harmonic transition-state theory on rev-vdW-DF2 run on the reaction CH3CH2CH2CH2* → CH3CH2CHCH2* + H* on Mo(110) (remark: this method missed its lab check on barriers) finished: log10 k_f(200 °C) in s⁻¹ = 11.6, log10 k_f(300 °C) in s⁻¹ = 11.9, log10 k_f(400 °C) in s⁻¹ = 12.1, log₁₀(k_−1/s⁻¹), reverse step, per site with θ = 1 for each reacting adsorbate, T = 300 °C = 6.3
harmonic transition-state theory on RPBE//rev-vdW-DF2 run on AlClI3_ads → AlClI2_ads + I_ads on aluminum-terminated Al3Ta(110) (remark: a bond is so stretched that an adsorbate may be little more than its pieces) finished: log10 k_f(200 °C) in s⁻¹ = 12.0, log10 k_f(300 °C) in s⁻¹ = 12.1, log10 k_f(400 °C) in s⁻¹ = 12.1
harmonic transition-state theory on r2SCAN+rVV10//rev-vdW-DF2 run on TiHNCl* → TiHCl* + N* on TiN(100) (N/Ti-terminated) (remark: the same calculation in rev-vdW-DF2 missed its lab check on barriers) finished: log10 k_f(200 °C) in s⁻¹ = -20.0, log10 k_f(300 °C) in s⁻¹ = -14.3, log10 k_f(400 °C) in s⁻¹ = -10.2, log₁₀(k_−1/s⁻¹), reverse step, per site with θ = 1 for each reacting adsorbate, T = 300 °C = 11.7
harmonic transition-state theory on optB88-vdW//rev-vdW-DF2 run on step H2* + Cl* → HCl* + H* on the (111) facet of Rh (remark: the same calculation in rev-vdW-DF2 missed its lab check on barriers; only an estimate, as no saddle converged) finished: base-10 logarithm of the per-site forward rate constant in s⁻¹ at 200 °C and unit coverages = -1.2, base-10 logarithm of the per-site forward rate constant in s⁻¹ at 300 °C and unit coverages = 1.2, base-10 logarithm of the per-site forward rate constant in s⁻¹ at 400 °C and unit coverages = 3.0, log₁₀(k_−1/s⁻¹), reverse step, per site with θ = 1 for each reacting adsorbate, T = 300 °C = 8.1
harmonic transition-state theory on rev-vdW-DF2 run on reaction Ru(CH2CHCHCH2)(PhEt)* → Ru(CH2CHCCH2)(PhEt)* + H* on Ru(10-15), PhEt: ethylbenzene (remark: this method missed its lab check on barriers) finished: log10 k_f(200 °C) in s⁻¹ = 6.9, log10 k_f(300 °C) in s⁻¹ = 7.9, log10 k_f(400 °C) in s⁻¹ = 8.6, log₁₀(k_−1/s⁻¹), reverse step, per site with θ = 1 for each reacting adsorbate, T = 300 °C = -4.6, log10 of the reaction probability per incident gas molecule at 300 °C = 0.0
harmonic transition-state theory on optB88-vdW//rev-vdW-DF2 run on elementary step Al(CH3)ClF* → AlClF* + CH3* on Al-terminated γ-phase TiAl(110) (remark: the same calculation in rev-vdW-DF2 missed its lab check on barriers) finished: log10 k_f(200 °C) in s⁻¹ = 6.2, log10 k_f(300 °C) in s⁻¹ = 7.4, log10 k_f(400 °C) in s⁻¹ = 8.2, log₁₀(k_−1/s⁻¹), reverse step, per site with θ = 1 for each reacting adsorbate, T = 300 °C = 10.2, log10 of the reaction probability per incident gas molecule at 300 °C = 0.0
harmonic transition-state theory on rev-vdW-DF2 run on CCN* → C2* + N* on Co/Si-terminated CoSi(100) (remark: this method missed its lab check on barriers) finished: log10 k_f(200 °C) in s⁻¹ = -1.5, log10 k_f(300 °C) in s⁻¹ = 0.9, log10 k_f(400 °C) in s⁻¹ = 2.6, log₁₀(k_−1/s⁻¹), reverse step, per site with θ = 1 for each reacting adsorbate, T = 300 °C = 5.3
harmonic transition-state theory on RPBE//rev-vdW-DF2 run on SiCl3CH3* → SiCl2CH3* + Cl* on Ni(111) (remark: the reactant is unbound in this method, so this means little) finished: log10 k_f(200 °C) in s⁻¹ = 2.4, log10 k_f(300 °C) in s⁻¹ = 4.2, log10 k_f(400 °C) in s⁻¹ = 5.4
harmonic transition-state theory on optB88-vdW//rev-vdW-DF2 run on dissociative splitting of P2(ads) to 2 P(ads) over Si-terminated NbSi2 (10-12) (remark: the same calculation in rev-vdW-DF2 missed its lab check on barriers; the surface itself rearranges) finished: log10 k_f(200 °C) in s⁻¹ = 5.3, log10 k_f(300 °C) in s⁻¹ = 6.6, log10 k_f(400 °C) in s⁻¹ = 7.6
harmonic transition-state theory on rev-vdW-DF2 run on reaction Ti(Cp)* → Ti(cyclo[CCHCHCHCH])* + H* on Al-terminated Al3Ti(110) (remark: this method missed its lab check on barriers) finished: log10 k_f(200 °C) in s⁻¹ = -4.1, log10 k_f(300 °C) in s⁻¹ = -1.2, log10 k_f(400 °C) in s⁻¹ = 0.8, log₁₀(k_−1/s⁻¹), reverse step, per site with θ = 1 for each reacting adsorbate, T = 300 °C = 4.1
harmonic transition-state theory on optB88-vdW//rev-vdW-DF2 run on CH3N(ads) → CH2N(ads) + H(ads) on Al-terminated θ-phase CuAl2(001) (remark: the same calculation in rev-vdW-DF2 missed its lab check on barriers) finished: log10 k_f(200 °C) in s⁻¹ = 0.0, log10 k_f(300 °C) in s⁻¹ = 2.3, log10 k_f(400 °C) in s⁻¹ = 3.8, log₁₀(k_−1/s⁻¹), reverse step, per site with θ = 1 for each reacting adsorbate, T = 300 °C = 7.7
harmonic transition-state theory on r2SCAN+rVV10//rev-vdW-DF2 run on IrCl(CO)3* + AlH2* → Ir(CO)3* + AlH2Cl* on Ir(111) (remark: the same calculation in rev-vdW-DF2 missed its lab check on barriers; a bond is so stretched that an adsorbate may be little more than its pieces) finished: base-10 logarithm of the per-site forward rate constant in s⁻¹ at 200 °C and unit coverages = 8.4, base-10 logarithm of the per-site forward rate constant in s⁻¹ at 300 °C and unit coverages = 9.1, base-10 logarithm of the per-site forward rate constant in s⁻¹ at 400 °C and unit coverages = 9.6, log₁₀(k_−1/s⁻¹), reverse step, per site with θ = 1 for each reacting adsorbate, T = 300 °C = -2.7
harmonic transition-state theory on rev-vdW-DF2 run on the reaction CCCH2CHO* → CH2CHO* + C2* on W(110) (remark: this method missed its lab check on barriers) finished: log10 k_f(200 °C) in s⁻¹ = 6.8, log10 k_f(300 °C) in s⁻¹ = 7.9, log10 k_f(400 °C) in s⁻¹ = 8.7, log₁₀(k_−1/s⁻¹), reverse step, per site with θ = 1 for each reacting adsorbate, T = 300 °C = 3.6
harmonic transition-state theory on rev-vdW-DF2 run on surface reaction W(CH3)* + H* → W* + CH4* on the Si-terminated tetragonal WSi2(112) surface (remark: this method missed its lab check on barriers; probably too high; only an estimate, as no saddle converged) finished: base-10 logarithm of the per-site forward rate constant in s⁻¹ at 200 °C and unit coverages = 0.7, base-10 logarithm of the per-site forward rate constant in s⁻¹ at 300 °C and unit coverages = 3.0, base-10 logarithm of the per-site forward rate constant in s⁻¹ at 400 °C and unit coverages = 4.6, log₁₀(k_−1/s⁻¹), reverse step, per site with θ = 1 for each reacting adsorbate, T = 300 °C = 9.7
harmonic transition-state theory on r2SCAN+rVV10//rev-vdW-DF2 run on the reaction CHCCH* → CHCC* + H* on N-terminated ε-TaN(10-11) (remark: the same calculation in rev-vdW-DF2 missed its lab check on barriers) finished: log10 k_f(200 °C) in s⁻¹ = 6.1, log10 k_f(300 °C) in s⁻¹ = 7.5, log10 k_f(400 °C) in s⁻¹ = 8.5, log₁₀(k_−1/s⁻¹), reverse step, per site with θ = 1 for each reacting adsorbate, T = 300 °C = 3.5
harmonic transition-state theory on rev-vdW-DF2 run on the reaction CH3CHCHN(CH2)CH2* → CH2CHCHN(CH2)CH2* + H* on Si-terminated NiSi2(111) (remark: this method missed its lab check on barriers) finished: log10 k_f(200 °C) in s⁻¹ = 1.5, log10 k_f(300 °C) in s⁻¹ = 3.6, log10 k_f(400 °C) in s⁻¹ = 5.0, log₁₀(k_−1/s⁻¹), reverse step, per site with θ = 1 for each reacting adsorbate, T = 300 °C = 8.4
harmonic transition-state theory on optB88-vdW//rev-vdW-DF2 run on CCHC(ads) → CCC(ads) + H(ads) on TiSi(210) (Si termination, b < c < a setting) (remark: the same calculation in rev-vdW-DF2 missed its lab check on barriers) finished: log10 k_f(200 °C) in s⁻¹ = -2.5, log10 k_f(300 °C) in s⁻¹ = 0.2, log10 k_f(400 °C) in s⁻¹ = 2.2, log₁₀(k_−1/s⁻¹), reverse step, per site with θ = 1 for each reacting adsorbate, T = 300 °C = 3.8
harmonic transition-state theory on rev-vdW-DF2 run on conversion of MoO(NH)Cl2* and H* to MoO(NH)Cl* and HCl* on the mixed Mo–N termination of β-Mo2N(001) (remark: this method missed its lab check on barriers; the program warned about an electronic state; only an estimate, as no saddle converged) finished: base-10 logarithm of the per-site forward rate constant in s⁻¹ at 200 °C and unit coverages = -12.3, base-10 logarithm of the per-site forward rate constant in s⁻¹ at 300 °C and unit coverages = -7.7, base-10 logarithm of the per-site forward rate constant in s⁻¹ at 400 °C and unit coverages = -4.4, log₁₀(k_−1/s⁻¹), reverse step, per site with θ = 1 for each reacting adsorbate, T = 300 °C = 11.2
harmonic transition-state theory on rev-vdW-DF2 run on SiBr3I_ads → SiBr3_ads + I_ads on silicon-terminated TaSi2(10-12) (remark: this method missed its lab check on barriers) finished: log10 k_f(200 °C) in s⁻¹ = 10.9, log10 k_f(300 °C) in s⁻¹ = 11.2, log10 k_f(400 °C) in s⁻¹ = 11.4, log10 of the reaction probability per incident gas molecule at 300 °C = -1.3
harmonic transition-state theory on rev-vdW-DF2 run on surface reaction Si3H8_ads + Cl_ads → SiH3SiH2SiH2_ads + HCl_ads on Si-terminated Mo3Si(110) (remark: this method missed its lab check on barriers) finished: base-10 logarithm of the per-site forward rate constant in s⁻¹ at 200 °C and unit coverages = 1.7, base-10 logarithm of the per-site forward rate constant in s⁻¹ at 300 °C and unit coverages = 3.6, base-10 logarithm of the per-site forward rate constant in s⁻¹ at 400 °C and unit coverages = 5.0
harmonic transition-state theory on optB88-vdW//rev-vdW-DF2 run on SiHN(C(CH3)(NCH3))(CH3)* → SiN(C(CH3)(NCH3))(CH3)* + H* on the Cu(111) surface (remark: the same calculation in rev-vdW-DF2 missed its lab check on barriers) finished: log10 k_f(200 °C) in s⁻¹ = 8.3, log10 k_f(300 °C) in s⁻¹ = 9.1, log10 k_f(400 °C) in s⁻¹ = 9.7, log₁₀(k_−1/s⁻¹), reverse step, per site with θ = 1 for each reacting adsorbate, T = 300 °C = 9.6
harmonic transition-state theory on optB88-vdW//rev-vdW-DF2 run on the reaction CH3N* → CH2N* + H* on Ni-terminated δ-Ni2Si(100) (axes b < a < c) (remark: the same calculation in rev-vdW-DF2 missed its lab check on barriers) finished: log10 k_f(200 °C) in s⁻¹ = 5.5, log10 k_f(300 °C) in s⁻¹ = 6.7, log10 k_f(400 °C) in s⁻¹ = 7.6, log₁₀(k_−1/s⁻¹), reverse step, per site with θ = 1 for each reacting adsorbate, T = 300 °C = 8.1
harmonic transition-state theory on RPBE//rev-vdW-DF2 run on elementary step SiBr4* + * → SiBr3* + Br* on C54-TiSi2(111) with Si termination (remark: the reactant is unbound in this method, so this means little) finished: log10 k_f(200 °C) in s⁻¹ = 6.2, log10 k_f(300 °C) in s⁻¹ = 7.3, log10 k_f(400 °C) in s⁻¹ = 8.1
harmonic transition-state theory on rev-vdW-DF2 run on decomposition RhF3* → RhF2* + F* over MnP-structured RhSi (011), Si termination, axes b < a < c (remark: this method missed its lab check on barriers; a reactant or product has no intact minimum; further bonds break past the saddle) finished: log10 k_f(200 °C) in s⁻¹ = 12.5, log10 k_f(300 °C) in s⁻¹ = 12.6, log10 k_f(400 °C) in s⁻¹ = 12.7